Calculated properties

Calculations on LiSnSbSe3 (space group P3m1) with r²SCAN+rVV10 yield a shear modulus μ of 23 GPa and an elastic modulus (E) of 59 GPa.

With r2SCAN, we obtain for Tb2RhAl4Si2 (space group I4/mmm) a shear modulus μ of 68 GPa and an elastic modulus (E) of 166 GPa.

Calculations on Mg3Ag4In (space group R-3m) with r²SCAN+rVV10 yield a shear modulus μ of 32 GPa and an elastic modulus (E) of 84 GPa.

With r2SCAN, we obtain for LaCoAl4 (space group Pmma) a shear modulus μ of 65 GPa and an elastic modulus (E) of 156 GPa.

With r2SCAN, we obtain for NiGeF6 (space group R-3) a shear modulus μ of 41 GPa and an elastic modulus (E) of 93 GPa.

Calculations on Cd3Te2S (space group Fdd2) with r²SCAN+rVV10 yield a shear modulus μ of 14 GPa and an elastic modulus (E) of 39 GPa.

Calculations on TiGaGe (space group Cmcm) with r2SCAN yield a shear modulus μ of 78 GPa and an elastic modulus (E) of 192 GPa.

Calculations on AgCu3Ga4Se8 (space group P1) with r²SCAN+rVV10 yield a shear modulus μ of 28 GPa and an elastic modulus (E) of 73 GPa.

Calculations on TaCu2 (space group P63/mmc) with r2SCAN yield a shear modulus μ of 89 GPa and an elastic modulus (E) of 233 GPa.

With r2SCAN, we obtain for PaZnGe2 (space group P4/mmm) a shear modulus μ of 60 GPa and an elastic modulus (E) of 153 GPa.

Calculations on GaRuO4 (space group Cmmm) with r2SCAN yield a shear modulus μ of 89 GPa and an elastic modulus (E) of 232 GPa.

Calculations on In2S3 (space group R-3c) with r²SCAN+rVV10 yield a shear modulus μ of 28 GPa and an elastic modulus (E) of 76 GPa.

With r²SCAN+rVV10, we obtain for β-Zr2O(PO4)2 a shear modulus μ of 66 GPa and an elastic modulus (E) of 174 GPa.

With r2SCAN, we obtain for Zn7Ta8MoO28 (space group P1) a shear modulus μ of 52 GPa and an elastic modulus (E) of 137 GPa.

Calculations on BaZr(AsO4)2 (space group C2/m) with r²SCAN+rVV10 yield a shear modulus μ of 34 GPa and an elastic modulus (E) of 83 GPa.

With r2SCAN, we obtain for FeAl (space group P4/mmm) a shear modulus μ of 81 GPa and an elastic modulus (E) of 205 GPa. When FeAl (B2, Pm-3m) is measured, the Young's modulus is 261 GPa.

With r²SCAN+rVV10, we obtain for Cs3TeF (space group Pm-3m) a shear modulus μ of 11 GPa and an elastic modulus (E) of 29 GPa.

Calculations on MgAg6Al (space group P4/mmm) with r2SCAN yield a shear modulus μ of 28 GPa and an elastic modulus (E) of 77 GPa.

With r²SCAN+rVV10, we obtain for BaSm2S4 (space group Pnma) a shear modulus μ of 31 GPa and an elastic modulus (E) of 78 GPa.

With r2SCAN, we obtain for LaNi2Al5 (space group Immm) a shear modulus μ of 67 GPa and an elastic modulus (E) of 165 GPa.

Calculations on β-BiF3 with r2SCAN yield a shear modulus μ of 33 GPa and an elastic modulus (E) of 85 GPa.

With r2SCAN, we obtain for Zr15NbO32 (space group I222) a shear modulus μ of 67 GPa and an elastic modulus (E) of 179 GPa.

With r2SCAN, we obtain for Cu3GeS4 (space group I-42m) a shear modulus μ of 34 GPa and an elastic modulus (E) of 89 GPa.

With PBEsol, we obtain for o-MAX TiMo2AlC2 a shear modulus μ of 140 GPa and an elastic modulus (E) of 351 GPa.